HSE06 predicts that interstitial H near the interfaces of the HfO₂/SiO₂ stack on Si(110) (5.2 Å into the amorphous HfO2 from interface 3, the second interface of SiO2 with HfO2, bonded to 1 O at charge +1, bonded to 2 Hf at charge -1, Fermi level at the VBM of Si, against H2 molecules) (remark: one site in one model; its depth differs with its charge; not checked against measurements) has an E_form(q = -1) of 0.82 eV.
RPBE//rev-vdW-DF2 gives Al(C2H5)Cp adsorbed on Al/Ir-terminated IrAl(110) (remark: the same calculation in rev-vdW-DF2 missed its lab check) a formation energy relative to Al(s), CH₄(g) and H₂(g) of 6.38 eV.